Computed values

DFT-PBE gives Zn2HgCdS4 (P3m1) ((0001) biaxial strain, ε = +2%) a strain energy E_s of 5.300 meV/atom and a mean in-plane normal stress in the tension-positive convention of 1.902 GPa.
DFT-PBEsol predicts that ordered Ge0.5Si0.5O2 (P2_1) ((001) biaxial strain, ε = -1%) has a wavenumber of the lowest-lying optical phonon at the Brillouin zone centre (negative if imaginary) of 65.24 cm-1.